First-principles data

With r2SCAN, we obtain for BaIn2Sr2 [P4/mbm] a L* of 84, a CIELAB a* (+ red, − green) of -2, a CIELAB b* of 13 and a metric chroma C*ab of 13.
With r2SCAN, we obtain for Ga3Ti2 [Fdd2] a L* of 75, a CIELAB a* (+ red, − green) of 3, a CIELAB b* of 2 and a metric chroma C*ab of 4.
With r2SCAN+rVV10, we obtain for Bi3SeTe2 [P-3m1] a L* of 84, a CIELAB a* (+ red, − green) of 0.00, a CIELAB b* of -6 and a metric chroma C*ab of 6.
Calculations on LaZrAu2Ga2 [P-6m2] with r2SCAN yield a L* of 76, a CIELAB a* (+ red, − green) of -3, a CIELAB b* of 2 and a metric chroma C*ab of 4.
Calculations on Zr5TaGe4 [P4/m] with r2SCAN yield a L* of 74, a CIELAB a* (+ red, − green) of 0.00, a CIELAB b* of 3 and a metric chroma C*ab of 3.
With r2SCAN, we obtain for Ta3W13 [Amm2] a L* of 79, a CIELAB a* (+ red, − green) of 1, a CIELAB b* of 3 and a metric chroma C*ab of 3.
With r2SCAN, we obtain for B4Ir2La2Rh3 [Fmmm] a L* of 75, a CIELAB a* (+ red, − green) of 0.00, a CIELAB b* of 4 and a metric chroma C*ab of 4.
Calculations on Zn12In [I4/mmm] with r2SCAN yield a L* of 95, a CIELAB a* (+ red, − green) of 0.00, a CIELAB b* of 1 and a metric chroma C*ab of 1.
Calculations on Ag6Al6Ca [Immm] with r2SCAN yield a L* of 86, a CIELAB a* (+ red, − green) of 1, a CIELAB b* of 1 and a metric chroma C*ab of 1.
Calculations on MoNbRu [P4/nmm] with r2SCAN yield a L* of 84, a CIELAB a* (+ red, − green) of 2, a CIELAB b* of 1 and a metric chroma C*ab of 2.
Calculations on Al2PtZr2 [P4/mbm] with r2SCAN yield a L* of 77, a CIELAB a* (+ red, − green) of -1, a CIELAB b* of 3 and a metric chroma C*ab of 3.
Calculations on NbCu3 [Pmmn] with r2SCAN yield a L* of 79, a CIELAB a* (+ red, − green) of -1, a CIELAB b* of 7 and a metric chroma C*ab of 7.
Calculations on CaSiZn3 [Imma] with r2SCAN yield a L* of 77, a CIELAB a* (+ red, − green) of 0.00, a CIELAB b* of -5 and a metric chroma C*ab of 5.
Calculations on InSc2Zn [Fm-3m] with r2SCAN yield a L* of 78, a CIELAB a* (+ red, − green) of 0.00, a CIELAB b* of 5 and a metric chroma C*ab of 5.
Calculations on MoNb [P4/nmm] with r2SCAN yield a L* of 82, a CIELAB a* (+ red, − green) of 1, a CIELAB b* of -1 and a metric chroma C*ab of 2.
Calculations on hexagonal perovskite Ba3O9Ru2Yb with r2SCAN yield a L* of 50, a CIELAB a* (+ red, − green) of -2, a CIELAB b* of -2 and a metric chroma C*ab of 3.
Calculations on CrVW6 [Cmmm] with r2SCAN yield a L* of 80, a CIELAB a* (+ red, − green) of 1, a CIELAB b* of 1 and a metric chroma C*ab of 2.
Calculations on MgNb3Ru4 [I4/mmm] with r2SCAN yield a L* of 82, a CIELAB a* (+ red, − green) of -1, a CIELAB b* of 0.00 and a metric chroma C*ab of 1.
Calculations on AgLa2Zn [Pmm2] with r2SCAN yield a L* of 82, a CIELAB a* (+ red, − green) of -2, a CIELAB b* of 5 and a metric chroma C*ab of 5.
Calculations on Sr2CuAl7 [P-4m2] with r2SCAN yield a L* of 81, a CIELAB a* (+ red, − green) of 2, a CIELAB b* of -3 and a metric chroma C*ab of 3.
With r2SCAN, we obtain for Ti2NiSi2 [C2/m] a L* of 75, a CIELAB a* (+ red, − green) of 2, a CIELAB b* of 1 and a metric chroma C*ab of 2.
Calculations on CoMgZn2 [I4/mmm] with r2SCAN yield a L* of 80, a CIELAB a* (+ red, − green) of 0.00, a CIELAB b* of -3 and a metric chroma C*ab of 3.
Calculations on AgRuSc2 [P4/mmm] with r2SCAN yield a L* of 73, a CIELAB a* (+ red, − green) of 7, a CIELAB b* of 4 and a metric chroma C*ab of 8.
With r2SCAN, we obtain for Mo3Nb2W3 [Immm] a L* of 80, a CIELAB a* (+ red, − green) of 1, a CIELAB b* of 0.00 and a metric chroma C*ab of 1.